Compound	Symmetry	System	Method	Remark	Result
Zr6GeSb2	P-62m, no. 189	-	r2SCAN meta-GGA	-	a 7.588 Å; c 3.956 Å; crystallographic density Dx 7.269 g/cm3; mean NN distance 2.865 Å; shortest nearest-neighbor distance 2.713 Å
MgZn2SSe2	I-4m2, no. 119	-	HSE03	-	calculated band gap 2.77 eV
ordered Mg0.5Zn0.5Sn2O3	Cm, no. 8	2D slab, 2 layers thick	rVV10	doubtful	ionization potential (IP) 4.88 eV
CaNi4Au8	C2/m, no. 12	substitutional platinum on the gold site (Pt_Au) (14-fold site), 1 out of 16	DFT (PBEsol)	-	ΔE_sub 0.08 eV
Rb2Li2PbO4	C2/m, no. 12	-	DFT (PBEsol)	-	calculated minimum direct band gap 1.790 eV
ordered W0.5Mo0.5Ge0.5Si1.5	Cmcm, no. 63	substitutional gallium on the germanium site (Ga_Ge), 25% Ga substitution	r2SCAN meta-GGA	-	a 4.566 Å; b-axis lattice constant 7.932 Å; c 9.143 Å; doped-site bond distance d_avg, averaged over the 10 nearest neighbours 2.650 Å; volume change per atom 0.011 %
Mn6CN2	P-31m	S substituting for N, 1 in 6	r2SCAN meta-GGA	-	ΔE_sub 1.19 eV
Sc5Ir4In	P4/mmm	(101) surface, 9.2 Å film	DFT (PBEsol)	-	calculated band gap 0.00 eV
BaO (10-10) surface	P6_3/mmc, no. 194	film thickness 3.9 Å	SevenNet-l3i5 (machine-learned potential)	-	E_surf 0.35 J m-2
FePt3Ni4 (010) surface	Immm, no. 71	film thickness 9.4 Å	HSE06 hybrid DFT	-	vacuum work function 4.53 eV
D03-ordered Fe3Al	-	substitutional copper on the iron site (Cu_Fe) (next to 8 Fe), 1 out of 24	BEEF-vdW	-	density of electronic states g(E) within roughly 0.4 eV on either side of the Fermi level 0.937 states/eV per atom; spin polarization near EF -47.60 %; net spin magnetization integrated over the cell 47.29 μ_B; maximum site-projected spin moment 2.435 μ_B
TaRu3IrCo3	P-4m2	-	r2SCAN meta-GGA	-	a 3.682 Å; c 7.584 Å